Computed values

Formula; Space group; Case; Functional; Remark; Result
trigonal ordered Mg0.25Cd0.75Te; P3m1, #156; [1-100] axis strained uniaxially by +2%; r2SCAN; -; "strain energy 1.669 meV/atom; tension-positive uniaxial stress 0.777 GPa"
Pt8NiPd; P4/m; +1.6% biaxial strain in the (001) plane, other dimensions held; CHGNet 0.3.0 (machine-learned potential); -; "strain energy 10.24 meV/atom; average in-plane stress (tensile positive) 6.484 GPa"
monoclinic BaNbP2O8; C2/m, #12; [100] axis strained uniaxially by +2.25%; r2SCAN; -; "strain energy 1.209 meV/atom; tension-positive uniaxial stress 1.216 GPa"
CdI2-type HfS2; -; +1.5% (0001) biaxial strain; r2SCAN+D3(BJ); -; "strain energy 5.220 meV/atom; average in-plane stress (tensile positive) 2.570 GPa"
monoclinic ordered Cd0.25Mg0.75S0.5Te0.5; Pm, #6; +1.5% (001) biaxial strain; r2SCAN; -; "strain energy 3.234 meV/atom; average in-plane stress (tensile positive) 1.190 GPa"
cubic ZrAuCu4; F-43m, #216; -0.8% (111) biaxial strain; PET-MAD-S 1.6 (machine-learned potential); -; "strain energy 1.479 meV/atom; average in-plane stress (tensile positive) -2.189 GPa"
chalcopyrite AgInS2; I-42d, #122; -4.5% (001) biaxial strain, out-of-plane dimension fixed; PBEsol; -; "strain energy 46.17 meV/atom; average in-plane stress (tensile positive) -7.521 GPa"
tetragonal ordered Ge0.375Si0.625; P-4m2, #115; +3.6% (110) biaxial strain; PBEsol; -; "strain energy 24.30 meV/atom; average in-plane stress (tensile positive) 4.803 GPa"
beta-TeO3; -; [0001] axis strained uniaxially by -1.6%; r2SCAN+D3(BJ); -; "strain energy 2.056 meV/atom; tension-positive uniaxial stress -3.509 GPa"
rhombohedral KBe2BO3F2; R32, #155; -2.25% (10-10) biaxial strain, out-of-plane dimension fixed; PBEsol; -; "strain energy 5.634 meV/atom; average in-plane stress (tensile positive) -3.508 GPa"
monoclinic Ge3Si6C; Cm, #8; under uniaxial strain of +3% in the [001] direction, other dimensions fixed; MACE-MPA-0 (machine-learned potential); -; "strain energy 7.848 meV/atom; tension-positive uniaxial stress 4.263 GPa"
FeNiP; P-62m; +3.6% shear strain between [11-20] and [0001]; HSE06; doubtful; "strain energy 2.886 meV/atom; shear stress 2.139 GPa"
In2BP3; I-4m2; -2.4% biaxial strain in the (001) plane; PBEsol; -; "strain energy 9.864 meV/atom; average in-plane stress (tensile positive) -3.328 GPa"
tetragonal Zn2GaPN4; I-4, #82; +3% (001) biaxial strain, out-of-plane dimension fixed; PBEsol; -; "strain energy 23.55 meV/atom; average in-plane stress (tensile positive) 11.14 GPa"
monoclinic Ta2O5; C2/m, #12; +2% (100) biaxial strain; PBEsol; -; "strain energy 6.036 meV/atom; average in-plane stress (tensile positive) 2.674 GPa"
tetragonal ordered Ge0.5Si0.5O2; I4_1md, #109; [110] axis strained uniaxially by +1%; rigid-ion Morse (force field); -; "strain energy 0.941 meV/atom; tension-positive uniaxial stress 3.338 GPa"